DFT results

Calculations on a neutral vacancy on the molybdenum sublattice (site 1 of 2) in ordered W0.2Mo0.8N [P-6m2] (40-atom supercell, referenced to the pure elements) with DFT-r2SCAN (remark: doubtful: the cells may differ in a second way, such as a distortion that only some of them made, so their differences needn't come from the stated change) yield a defect formation energy of -0.59 eV. With DFT-r2SCAN, we obtain for neutral antisite aluminum on the gallium sublattice (site 1 of 2) in InGa2Al5P8 (indium gallium aluminum phosphide) [Pm] (32-atom supercell, referenced to the pure elements) a defect formation energy of -0.47 eV.